- RuIr (space group I41/amd), (110) facet, t_film = 6.7 Å: MS-PBEl near-Fermi-level density of states (DOS, window half-width ≈ 0.2 eV) 1.326 states/eV per atom
- Sc2Co4MgZn (space group Amm2): r²SCAN (remark: doubtful: the cells may be in different spin or electronic states, so their differences needn't come from the stated change) incompressibility 132 GPa
- ordered Mg2IrGe0.5Si0.5 (space group P-6m2): GGA-PBEsol (remark: without LO-TO splitting) maximum zone-center phonon frequency (no LO-TO splitting) 344 cm⁻¹
- Zr6NO2 (space group Pnnm), (001) facet, t_film = 9.7 Å: r²SCAN theoretical bandgap 0.00 eV
- Sc2TaRh9 (space group P4/mmm), neutral Ta monovacancy, 48-atom host supercell, chemical potentials taken from the elemental phases: r²SCAN defect formation energy 4.71 eV
- Ba2CuGa3Ge4 (space group P-4m2), neutral H at an interstitial site, 30-site supercell: r²SCAN near-Fermi-level density of states (DOS, window half-width ≈ 0.4 eV) 0.271 states/eV per atom
- ScTaO4 (space group P21): r²SCAN (remark: doubtful) hole effective mass (harmonic mean over directions) 3.401 m0
- ordered Mg0.25Hg0.25Zn0.5Te (space group Fmm2): r²SCAN mean atomic volume 31.5 Å3/atom
- CsHgInCl6 (space group P312), (11-20) facet, t_film = 6.8 Å: HSE mean nearest-neighbour (NN) spacing 2.530 angstrom, film thickness (nucleus to nucleus) 7.151 angstrom, shortest nearest-neighbor distance 2.327 angstrom
- Ru2Co (space group P-3m1), (0001) facet, t_film = 6.3 Å: PBEsol+DMFT long-time d-shell moment in the paramagnet (maximum over sites) 0.537 Bohr magnetons, maximum instantaneous local moment of a d shell 1.620 Bohr magnetons, quasiparticle mass renormalisation 1.580
- Mg2CdTeO6 (space group R3): HSE theoretical largest energy gap near the Fermi level 3.694 eV, theoretical ε(lowest unoccupied) − ε(highest occupied) 3.694 eV
- NbAuSe2 (space group P63/mmc), (10-10) surface, 8.9 Å film: vdW-DF3-opt2 (remark: doubtful: it includes the strain energy of another functional's geometry) γ_surf 0.92 J/m2
- Ga4Se3S (space group P-6m2): LDA (remark: doubtful: it includes the strain energy of another functional's geometry) E_form -0.58 eV atom⁻¹
- Y2MnSeS3 (space group R-3m): PET-OMat-S (machine-learned potential) isotropic shear modulus μ (Hill approximation) 23.56 GPa, VRH-averaged elastic modulus E 62.61 GPa, highest zone-center phonon frequency of the computed cell 300.6 cm⁻¹, alloy formation enthalpy from the Fd-3m parent compounds Y2MnS4 and Y2MnSe4 3.653 meV atom⁻¹, ν_VRH 0.329, polycrystalline P-wave velocity 4.900 km s⁻¹
- VNiGe (space group P21/m), (001) facet, t_film = 6.7 Å: TM (remark: doubtful: it includes the strain energy of another functional's geometry) γ_surf 1.80 J/m2
- RbCdIrCl6 (space group P312), (11-20) facet, t_film = 13.0 Å: HSE ionisation energy 7.21 eV
- stannite Cu2CdSnSe4: r²SCAN theoretical largest energy gap near the Fermi level 0.571 eV, theoretical ε(lowest unoccupied) − ε(highest occupied) 0.000 eV [measured: band gap 0.94 eV (stannite, 300 K, direct, average or recommended value)]
- FrGaS2 (space group C2/c), (001) facet, t_film = 5.4 Å: HSE theoretical bandgap 3.77 eV
- Cd8Se5Te3 (space group P3m1), neutral Cd vacancy (site 2 of 8), 48-atom cell, from the pure elements: BEEF-vdW (remark: doubtful: it includes the strain energy of another functional's geometry) defect formation energy 1.59 eV
- AgCu2AsS4 (space group Pmn21): HSEsol lowest photon energy hν with α ≥ 10 μm⁻¹ 1.947 eV, R at 589 nm 29.90 %, refractive index at 589 nm 3.362, k (589 nm) 0.399, refractive index at 193 nm 2.238, k (193 nm) 1.301
- HgGe2S2 (space group R-3m), (11-20) facet, t_film = 3.6 Å: optB88-vdW theoretical minimum direct energy gap 0.211 eV
- Mg5Ni (space group P4/mmm), (110) facet, t_film = 6.6 Å: HSE theoretical bandgap 0.00 eV
- BaGdO2 (space group R-3m), (11-20) facet, t_film = 7.1 Å: r²SCAN γ_surf 0.91 J/m2
- LaZnAsN (space group P63mc), (11-20) facet, t_film = 4.0 Å: GAM near-Fermi-level density of states (DOS, window half-width ≈ 0.2 eV) 1.025 states/eV per atom